DFT results

We ran rev-vdW-DF2 on the band of the Hf-N stretch of N bonded to two C and Hf (mixed with the skeletal bend at N bonded to two C and Hf; the lower in wavenumber of 2 such; 2 modes per cell) at the reacting site before the step O-H* + O-Hf(NEtMe)3* → (O)2Hf(NEtMe)2* + HNEtMe (earlier: Hf(NEtMe)4 binds at O-H and loses NEtMe as HNEtMe) on SiO2 (amorphous, surface OH: 4.1 nm⁻²) (1.5 nm² cell) (remark: not checked against measurements; one small patch, and a learned potential made the glass) and found that its out-of-plane IR intensity per cell is 2.6 km/mol. We ran PBEsol on the band of the C-C stretch of CH3 bonded to C (mixed with the rock of CH3 bonded to C; one mode per cell) at the reacting site after the step N-H* + Hf(NEtMe)4 → N-Hf(NEtMe)3* + HNEtMe on (NH2 + H)/AlN(10-10) at full coverage (one NH2 atop each surface Al, one H atop each surface N) (0.9 nm² cell) (remark: not checked against measurements; the product may have lower forms) and found that its out-of-plane IR intensity per cell is 0.0 km/mol.